Q: What does PET-OMat-S (machine-learned potential) give for WCoIr (Imma, no. 74)?
A: The enthalpy of formation is 0.04 eV per atom.

Q: What does r2SCAN+D4 give for Sb2SeTe2 (R3m)?
A: The reciprocal of the direction-averaged inverse hole effective mass is 0.284 mₑ.

Task: estimate the PET-MAD-S 1.6 (machine-learned potential) result for the (001) surface of Ta2Nb2Mo2C3 (C2/m) (20.9 Å film).
Answer: surface formation energy 2.50 J/m2

Task: estimate the DFT-r2SCAN result for ordered Cd<sub>0.2</sub>Zn<sub>0.8</sub>S(11-20) (R3m, no. 160) (5.8 Å film).
Answer: ionization potential (IP) 6.20 eV

Q: What does rSCAN give for aluminum on the germanium site (Al<sub>Ge</sub>) (next to 6 Co and 3 Ti) in Ti<sub>3</sub>Co<sub>3</sub>Ge<sub>2</sub>Si (P3, no. 143) (1 in 6)?
A: The DOS within ~0.4 eV of E<sub>F</sub> is 0.669 states/eV per atom.

Q: What does PBE+D3(BJ) give for YTaSe5S (Pm, No. 6)?
A: The enthalpy of formation is -0.90 eV per atom.

Q: What does DFT-PBEsol give for the (100) surface of HfTa4C5 (C2/m) (18.3 Å film)?
A: The surface formation energy is 3.91 J/m2.

Q: What does DFT-PBEsol give for the (110) surface of B2 RhAl (Pm-3m) (10.6 Å film)?
A: The WF is 4.96 eV.

Task: estimate the DFT-PBEsol result for a neutral Hf vacancy in HfTaC2 (R-3m) (28-atom cell, from the pure elements).
Answer: defect formation energy 6.60 eV

Task: estimate the DFT-PBE result for Al2Cd (I4/mmm).
Answer: DOS within ~0.2 eV of E<sub>F</sub> 0.376 states/eV per atom and avg. Fermi velocity v<sub>F</sub> 13.48 10⁵ m/s

Task: estimate the DFT-PBEsol result for rosiaite (lead metaantimonate).
Answer: enthalpy of formation -1.52 eV per atom

Task: estimate the DFT-PBE result for ordered Sn<sub>0.5</sub>Ge<sub>0.25</sub>Si<sub>0.25</sub>(11-20) (R3m, no. 160) (4.3 Å film, hydrogen-capped).
Answer: ionization potential (IP) 4.97 eV